Calculated properties

AlN (aluminum nitride) (P6_3mc, No. 186), ordered alloy with Sb substituting for 1 of 8 N atoms, B4 parent lattice, cell formula Al8N7Sb, cell symmetry P3m1, total charge 0, shear plane (10-10), shear direction [-12-10], all other stresses zero
functional: HSE06 on r²SCAN geometries
remark: not checked against measurements; earlier instabilities weren't tested
theoretical strength in shear τth (estimated at the strain of the r²SCAN stress peak): 9.65 GPa

amorphous 5:1:3 indium-gallium-zinc oxide, O atom (bonded to 2 In and 2 Zn at 1.93 to 2.30 Å), no defects, quench #6
functional: LAK on r²SCAN geometries
remark: such values missed their lab check; a learned potential made the glass
¹⁷O quadrupolar coupling constant C_Q: 2.53 MHz

a regular Si-Si bond with added 2 H near the interface of Si4O5N2 on Si(001), 1.0 Å into the Si from interface 1
functional: DFT-HSE06
remark: one site in one model; a metastable level; its rebonding leaves an atom further out short of a bond; the defect moves or rebonds away from this site; this method missed its lab check
(+2/+1) charge transition level above the Si VBM: 0.59 eV

interstitial O near the SiO2/Al0.25Ga0.75N interfaces on both polar faces, 0.5 Å into the amorphous SiO2 from interface 2, the N face, (000-1), of Al0.25Ga0.75N against SiO2, bonded to 1 Ga + 1 Si at charge +2, bonded to 1 Ga + 1 Si at charge -2
functional: TASK
remark: one site in one model; includes a wider rearrangement of the stack; the defect moves or rebonds away from this site; an unsure charge correction; its depth differs with its charge; the same calculation in HSE06 missed its lab check
trap energy ET − EV for the 0/-2 transition, with respect to the Al0.25Ga0.75N valence band: 1.40 eV

Cu(iPr-amd) adsorbed on Al-terminated θ-CuAl2(001), iPr-amd: N,N'-diisopropylacetamidinate
functional: detailed balance with unit sticking on RPBE//rev-vdW-DF2
remark: the same calculation in rev-vdW-DF2 missed its lab check on binding energies
common logarithm of the desorption rate coefficient k_des in s⁻¹ at 400 °C: -1.2

amorphous indium gallium oxide with an atomic In:Ga ratio of 3:1, In atom (bonded to 4 O at 2.05 to 2.15 Å), no defects, quench #8
functional: r²SCAN with semicore states
remark: such values missed their lab check, which had only other elements; a learned potential made the glass
¹¹⁵In NQCC (C_Q): 238 MHz

fluorinated monoclinic HfO2(-111), with 18.3 F per nm², reaction Hf(TMEDA)* + 4 F* → Hf vacancy + HfF4(TMEDA)(g) (TMEDA = tetramethylethylenediamine) at a top Hf atom (originally bonded to 6 F; already out on the surface, 6.3 Å from its lattice site), in a rebuilt form of the surface, 1.31 nm² cell
functional: ωB97M-V//r²SCAN+rVV10
remark: not checked against measurements; the surface has many rebuilt forms, and lower ones may exist; the surface is metastable, as it has a lower form
etch product desorption energy: 3.31 eV

reaction Mo(CH2CHCH2)Cp(CO)2* → Mo(CH2CHCH2)Cp(CO)* + CO* on Mo(321) precovered with 10.8 O per nm², surface cell area 1.67 nm²
functional: rev-vdW-DF2
remark: this method missed its lab check on clean surfaces' barriers; the barrier may be far too high, as the path may not begin at the reactant's lowest pose; the saddle has no imaginary mode on a rigid slab
saddle-point energy with respect to the gaseous reactant: 0.51 eV

amorphous 3:1:1 indium-gallium-zinc oxide, O atom (bonded to 4 In; 3.61 Å from the defect) at an O vacancy (charge 0; the missing O was bonded to 3 In; nearest metals In at 1.7 Å, In at 1.9 Å, In at 2.0 Å, In at 3.6 Å and Zn at 3.7 Å)
functional: HSE06 on r²SCAN geometries
remark: such values missed their lab check; a learned potential made the glass; the sign means little, as η is near 1
¹⁷O quadrupolar coupling constant C_Q: 1.62 MHz

the second transition state in the aqueous cleavage of the Si-O bond of Si(OSi(OH)3)F2-OSi(OH)3 (a cluster model of SiO2) by HF2⁻, 3 further explicit waters, etchant at 1 mol/L, associative path; at this point: Si-F forms and H transfer
functional: B3LYP-D4/C-PCM
interatomic distance r(Si-O) for the bond to the departing group: 1.685 angstrom
imaginary frequency (absolute value): 130 cm^-1
Si···F distance for the bond being formed: 2.182 angstrom
forming bond–leaving group bond angle: 177 °

the gas-phase abstraction W(CH3)6 + NH2 → W(CH2)(CH3)5 + NH3
functional: ωB97M-V//ωB97X-D3(BJ)
quantum tunnelling correction factor at 100 °C from the Eckart model for the highest transition state: 5.4
quantum tunnelling correction factor at 200 °C from the Eckart model for the highest transition state: 2.9
quantum tunnelling correction factor at 300 °C from the Eckart model for the highest transition state: 2.1
quantum tunnelling correction factor at 400 °C from the Eckart model for the highest transition state: 1.7

monoclinic ZrO2 (P21/c), F on O's site next to Ti on Zr's site, in its lowest form at each charge
functional: DD-r²SCAN
remark: not checked against measurements
(+/0) thermodynamic transition level above the valence band edge: 3.72 eV
pressure derivative of the (+1/0) level position above the valence-band maximum: 17 meV/GPa
pressure coefficient of EC − ε(+1/0): -16 meV/GPa

cubic STO, Rh atom occupying a Sr lattice site (Rh_Sr)
functional: DFT-HSE06
remark: less sure for a partly filled d or f shell; the host's gap is unsure
(2+/+) thermodynamic transition level above the valence band edge: 0.81 eV
(2+/+) thermodynamic transition level below the conduction band edge: 2.52 eV
(+/-) thermodynamic transition level above the valence band edge: 2.35 eV
(+/-) thermodynamic transition level below the conduction band edge: 0.98 eV

gaseous MgH(NEt2), name: (diethylamido)hydridomagnesium
functional: binary-encounter-Bethe (BEB) theory on Hartree-Fock orbitals with an ωB97M-V threshold
remark: not checked against measurements
electron energy E_max at peak ionization cross section: 70 eV

amorphous 1:4:1 indium-gallium-zinc oxide, O atom (bonded to 1 In and 2 Ga; 3.31 Å from the defect) at an O vacancy (charge 0; the missing O was bonded to 3 Ga; nearest metals Ga at 1.4 Å, Ga at 1.7 Å, Ga at 2.4 Å, Ga at 3.5 Å and In at 3.6 Å)
functional: HSE06 on r²SCAN geometries
remark: such values missed their lab check; a learned potential made the glass
¹⁷O quadrupolar coupling constant C_Q: 5.63 MHz

the reaction H2O* → OH* + H* on Ir(111) precovered with 1.9 hfac per nm², 1.61 nm² cell, hfac: hexafluoroacetylacetonate
functional: RPBE//rev-vdW-DF2
remark: the layer rearranges into a higher form than its reference, and a lower one may exist; any barrier to entering the layer is left out
saddle-point energy with respect to the gaseous reactant: 1.14 eV